Calculated properties

SCAN+rVV10 gives Al4InN5 [I-4, #82] (remark: doubtful: it includes the strain energy of another functional's geometry) a formation energy per atom of -1.38 eV atom⁻¹.
r²SCAN predicts that In2N4ScY [I4/mmm, #139] has a formation energy per atom of -0.95 eV atom⁻¹.
MACE-MPA-0 (machine-learned potential) predicts that AlOSe2Y [P4/nmm, #129] has a formation energy per atom of -1.95 eV atom⁻¹.
r²SCAN predicts that Ag4Ba3S6Sr [Cm, #8] has a formation energy per atom of -1.45 eV atom⁻¹.
RPA@r2SCAN predicts that AlAuSr2 [R3m, #160] has a formation energy per atom of -0.44 eV atom⁻¹.
LDA gives CaGeHfO5 [C2/c, #15] (remark: doubtful: it includes the strain energy of another functional's geometry) a formation energy per atom of -3.07 eV atom⁻¹.
r²SCAN gives Co2RuV [P4/mmm, #123] a formation energy per atom of -0.04 eV atom⁻¹.
MS2 predicts that CuNbSn [P6_3/mmc, #194] (remark: doubtful: it includes the strain energy of another functional's geometry) has a formation energy per atom of -0.10 eV atom⁻¹.
r²SCAN gives AgCoP [P4/nmm] a formation energy per atom of -0.16 eV atom⁻¹.
SevenNet-l3i5 (machine-learned potential) gives NbSc4Si4V3 [I-42m, #121] a formation energy per atom of -0.66 eV atom⁻¹.
GGA-PBEsol predicts that AlAs8Ga5In2 [P3m1, #156] has a formation energy per atom of -0.27 eV atom⁻¹.
GGA-PBEsol gives BrH2I3Na2 [Fmm2, #42] a formation energy per atom of -0.82 eV atom⁻¹.
vdW-DF3-opt2 predicts that HfSe2Te2Zr [P2/m, #10] has a formation energy per atom of -1.10 eV atom⁻¹.
BEEF-vdW predicts that HgMg3Se4 [R-3m, #166] has a formation energy per atom of -0.88 eV atom⁻¹.
PET-MAD-S 1.6 (machine-learned potential) predicts that As5B2Ga4Sb [P3m1, #156] has a formation energy per atom of -0.14 eV atom⁻¹.
HSE predicts that Al3Ga2N6Sc [P3m1, #156] has a formation energy per atom of -1.19 eV atom⁻¹.
optB88-vdW gives N6Zn [C2, #5] a formation energy per atom of 0.23 eV atom⁻¹. Experimentally, N6Zn (phase not stated) has a formation enthalpy of 52 kcal/mol (298.15 K).
LDA predicts that Mg3SnTe4 [I-42m] has a formation energy per atom of -0.55 eV atom⁻¹.
MS-B86bl predicts that Ag4AuIn3 [P-6m2, #187] (remark: doubtful: it includes the strain energy of another functional's geometry) has a formation energy per atom of 0.04 eV atom⁻¹.
vdW-DF2 gives InIr3V2 [P4/mmm, #123] a formation energy per atom of -0.33 eV atom⁻¹.
r²SCAN predicts that CoGa3Ni2 [P4/mmm, #123] has a formation energy per atom of -0.29 eV atom⁻¹.
r²SCAN predicts that Mo4TaTi3 [Pmmm, #47] has a formation energy per atom of -0.05 eV atom⁻¹.
LDA gives NiZnGa [Imma] (remark: doubtful: it includes the strain energy of another functional's geometry) a formation energy per atom of -0.28 eV atom⁻¹.
GGA-PBEsol gives Ag2BGaO4 [I-4, #82] a formation energy per atom of -1.34 eV atom⁻¹.